With r2SCAN meta-GGA, we obtain for CsY2Zr2N5 (R-3m) a mean atomic volume of 15.3 Å3/atom.

Calculations on NaAg3Bi3AuCr16O56 (I4) with HSE06 hybrid DFT yield a calculated band gap Eg of 1.96 eV.

Calculations on Ti4Ga2C3 (#166) with r2SCAN meta-GGA yield a mean atomic volume of 12.8 Å3/atom.

With r2SCAN meta-GGA, we obtain for La17GdO24ICl5 (P1) a crystal density of 5.46 g cm⁻³, an E_hull (compound itself excluded from the hull) of 51 meV atom⁻¹ and a crystal binding energy relative to isolated atoms of 6.60 eV per atom.

With r2SCAN meta-GGA, we obtain for Cs6Rb8Si4Te3F24 (#166) a net spin moment of 0.00 Bohr magnetons per atom.

Calculations on Ca3Y2SiS4 (#12) with HSE06 hybrid DFT yield a calculated minimum direct band gap of 0.76 eV and a calculated Eg (with SOC) of 0.68 eV.

With GGA-PBEsol, we obtain for YbAl3 (Pm-3m) a crystal density of 5.78 g cm⁻³ and a density of states at the Fermi level of 0.47 per eV per atom. Experimentally, it has a density of 5.683 g/cm³ (X-ray density).

Calculations on KSn2Sb2 (#12) with r²SCAN+rVV10 yield a mean atomic volume of 33.4 Å3/atom.

Calculations on Ca23SnW7PoO48 (#2) with r2SCAN meta-GGA yield a mean atomic volume of 12.9 Å3/atom.

Calculations on Ca2As2O7 (Fd-3m) with r2SCAN meta-GGA yield an incompressibility of 174 GPa.

Calculations on NaBaBi(BO3)2 (#148) with r²SCAN+rVV10 yield a net spin moment of 0.00 Bohr magnetons per atom.

Calculations on Li2SrBr4 (#91) with a learned potential, on a structure that the potential relaxed and DFT didn't yield an equilibrium volume V0 from ML force field relaxation only (no DFT relaxation) of 28.10 Å3/atom, a formation energy from a machine-learning potential on its own relaxed structure without DFT relaxation of -2.038 eV per atom and a MLIP energy above competing phases (MLIP-relaxed structure, no DFT relaxation) of 43 meV atom⁻¹.

Calculations on chrysoberyl (beryllium aluminate) with HSE06 hybrid DFT yield a calculated minimum direct band gap of 8.38 eV. Measurements on BeAl2O4 (Pnma) find a band gap of 9.0 eV (approximate value).

Calculations on Sc2Co3Si5 (#15) with r2SCAN meta-GGA yield a rigidity modulus of 90 GPa and a modulus of elasticity in tension of 228 GPa.

Calculations on SrMn3InAl7Te16 (#1) with r2SCAN meta-GGA yield a crystal density of 4.58 g cm⁻³, an E_hull (compound itself excluded from the hull) of 54 meV atom⁻¹ and a crystal binding energy relative to isolated atoms of 3.32 eV per atom.

With r2SCAN meta-GGA, we obtain for Gd2Ge2O7 (Fd-3m) a net spin moment of 0.00 Bohr magnetons per atom.